DFT results

GLLB-SC predicts that Pb3GeTe4 [Cm] (at 3 GPa) has a me* of 0.29 mₑ.
PET-OMat-S (machine-learned potential) predicts that CuAu-ordered InGaSb2 [P-4m2, no. 115] (+1% strain applied along the [110] axis) has a frequency of the lowest Γ-point optical mode (negative values denote imaginary frequencies) of 40.39 cm-1.